Simulation summary

We ran PBE on a P-on-S substitution in a sheet of titanium(IV) sulfide (1 out of 24) and found that its work function is 6.16 eV. We ran optB86b-vdW on the (10-10) surface of ZrN (P63/mmc) (10.9 Å film) and found that its work function is 3.65 eV. In the lab, ZrN (Fm-3m) shows a work function of 3.9 eV. We ran r2SCAN on Fe3Ni2(110) (#139) (3.5 Å thin film) and found that its work function is 4.46 eV. When VWSi4(100) (#12) (15.7 Å thin film) is calculated with PBE, the work function is 4.30 eV. We ran r2SCAN on As substituting for S (site 1 of 2) in a sheet of Hf3S5Se (5% As) (remark: doubtful) and found that its work function is 6.35 eV. We ran optB86b-vdW on Mn3Sn(0001) (#194) (8.6 Å thin film) and found that its work function is 4.61 eV. We ran PBE on NbIrGe(001) (#62) (3.7 Å thin film) and found that its work function is 4.20 eV. When PdAgCuIn(11-20) (#156) (9.1 Å thin film) is calculated with PW91, the work function is 3.97 eV. We ran r2SCAN+SOC on CoWP(001) (#62) (13.5 Å thin film) and found that its work function is 4.37 eV. When ε-dititanium nitride(001) (#136) (4.5 Å thin film) is calculated with LDA, the work function is 3.52 eV. When a (010) surface slab of ordered Hf0.5Zr0.5O2 (~7 Å thick ({100} of the parent tetragonal lattice), outermost O replaced by S) is calculated with PBE, the work function is 4.51 eV. When a (110) surface slab of iron monoaluminide (approximately 8 Å thick, with V on the outermost Al sites) is calculated with PBE (remark: doubtful), the work function is 5.01 eV. We ran r2SCAN on the (110) surface of CaAu2Cd (Fm-3m) (7.3 Å film) and found that its work function is 3.57 eV. When the (001) surface of HfTa2Si6 (C222) (6.6 Å film) is calculated with PBEsol, the work function is 4.19 eV. When CoPd(110) (#47) (6.4 Å thin film) is calculated with PBEsol, the work function is 5.17 eV. When tellurium(0001) (#152) (8.0 Å thin film) is calculated with r2SCAN, the work function is 4.68 eV. When Te (A8, P3121) is measured, the work function is 4.73 eV (thermionic). We ran rev-vdW-DF2 on an ultrathin sheet of CrPCl (#156) (2-layer slab) (remark: doubtful) and found that its work function is 6.36 eV. When TaMn(100) (#65) (9.6 Å thin film) is calculated with PBE, the work function is 3.62 eV. When the (010) surface of Lu2AlGaB8 (Amm2) (9.2 Å film) is calculated with r2SCAN, the work function is 4.22 eV. When the (100) surface of FeCoNi (I4mm) (3.7 Å film) is calculated with PBE, the work function is 4.31 eV. When the (100) surface of D022 NbPd3 (I4/mmm) (3.9 Å film) is calculated with PBE, the work function is 4.73 eV. We ran PBEsol+D3(BJ) on Ca2Au2Pb(100) (#127) (11.7 Å thin film) and found that its work function is 2.95 eV. We ran PBEsol on a Ge-on-Ga substitution in a sheet of ordered In0.5Ga0.5Te (1 out of 9) (remark: doubtful) and found that its work function is 4.29 eV. When Ru3Ag(110) (#123) (7.6 Å thin film) is calculated with PW91, the work function is 4.75 eV.